Calculated properties

Crystal  Case  Method  Remark  Initial-state contribution to the In 1s binding energy shift from the average over In atoms in the defect-free film [eV]  Initial-state ΔBE(In 1s) vs. the same atom without the defect [eV]
low-density a-InGaZnO₄ (ρ = 4.75 g/cm³)  In atom (bonded to 5 O; 3.91 Å from the defect) at interstitial H (charge -1; as H on metal; nearest metals Zn at 1.6 Å, Zn at 1.7 Å, Ga at 3.7 Å, In at 3.8 Å and Zn at 3.9 Å)  r²SCAN  not checked against measurements; a learned potential made the glass; usually not the lowest form at this charge; includes a lasting rearrangement of the glass; without the cell's charged background, about 0.2 eV higher per unit of positive charge; with the core hole its sign may differ  -0.30  -0.15
amorphous In-Zn oxide (In:Zn = 1:1)  In atom (bonded to 6 O; 2.62 Å from the defect) at interstitial H (charge -1; as a hydroxyl; nearest metals Zn at 2.3 Å, In at 2.5 Å, In at 2.6 Å, In at 2.8 Å and In at 2.8 Å)  r²SCAN  not checked against measurements; a learned potential made the glass; metals trap two of the electrons, and in HSE06 such forms are almost never as stable as charge +1; includes a lasting rearrangement of the glass; without the cell's charged background, about 0.2 eV higher per unit of positive charge; with the core hole its sign may differ  -0.11  -0.23
amorphous In-Ga-Zn oxide (In:Ga:Zn = 1:1:2)  In atom (bonded to 6 O; 3.63 Å from the defect) at interstitial H (charge -1; as H on metal; nearest metals Zn at 1.7 Å, Zn at 1.9 Å, In at 2.2 Å, Zn at 2.7 Å and Ga at 3.5 Å)  r²SCAN  not checked against measurements; a learned potential made the glass; usually not the lowest form at this charge; without the cell's charged background, about 0.2 eV higher per unit of positive charge; with the core hole its sign may differ  -0.12  -0.05
non-crystalline In–Ga–Zn oxide with [In]:[Ga]:[Zn] = 2:1:2  In atom (bonded to 6 O; 3.76 Å from the defect) at an O vacancy (charge +2; the missing O was bonded to 3 In; nearest metals In at 2.5 Å, In at 2.5 Å, In at 2.5 Å, In at 3.3 Å and Zn at 3.4 Å)  r²SCAN  not checked against measurements; a learned potential made the glass; includes a lasting rearrangement of the glass; without the cell's charged background, about 0.2 eV higher per unit of positive charge; with the core hole its sign may differ  -0.18  0.00
non-crystalline In-Zn oxide of metal composition In:Zn = 5:1  In atom (bonded to 5 O; 3.39 Å from the defect) at an O vacancy (charge 0; the missing O was bonded to 3 In; nearest metals In at 1.9 Å, In at 2.5 Å, In at 2.5 Å, In at 3.1 Å and In at 3.3 Å)  r²SCAN  not checked against measurements; a learned potential made the glass; it may ionize in a larger cell; with the core hole its sign may differ  -0.35  -0.04
non-crystalline In–Ga–Zn oxide with [In]:[Ga]:[Zn] = 1:3:2  In atom (neighbours O at 1.96, 2.08, 2.10 and 2.14 Å; nearest metal Ga at 3.14 Å; 2.45 Å from the defect) at an O vacancy (charge +2; the missing O was bonded to 1 In, 1 Ga and 2 Zn; nearest metals In at 2.4 Å, Zn at 2.5 Å, Zn at 2.8 Å, Ga at 3.0 Å and Ga at 3.3 Å)  r²SCAN  not checked against measurements; a learned potential made the glass; without the cell's charged background, about 0.2 eV higher per unit of positive charge; with the core hole its sign may differ  0.21  0.51
non-crystalline In–Ga–Zn oxide with [In]:[Ga]:[Zn] = 3:1:1  In atom (neighbours O at 2.07, 2.14, 2.15, 2.29 and 2.38 Å; H at 1.89 Å; nearest metal Zn at 2.93 Å; 1.89 Å from the defect) at interstitial H (charge -1; as H on metal; nearest metals In at 1.9 Å, In at 2.0 Å, In at 2.7 Å, Zn at 2.9 Å and In at 3.2 Å)  r²SCAN  not checked against measurements; a learned potential made the glass; usually not the lowest form at this charge; includes a lasting rearrangement of the glass; without the cell's charged background, about 0.2 eV higher per unit of positive charge; with the core hole its sign may differ  0.01  -0.10
non-crystalline In–Ga–Zn oxide with [In]:[Ga]:[Zn] = 5:1:6  In atom (neighbours O at 2.09, 2.12, 2.12, 2.15 and 2.24 Å; nearest metal Zn at 2.95 Å; 2.34 Å from the defect) at an O vacancy (charge +2; the missing O was bonded to 2 In and 2 Zn; nearest metals Zn at 1.9 Å, In at 2.2 Å, In at 2.3 Å, Zn at 2.6 Å and Ga at 3.2 Å)  r²SCAN  not checked against measurements; a learned potential made the glass; without the cell's charged background, about 0.2 eV higher per unit of positive charge; with the core hole its sign may differ  0.13  0.38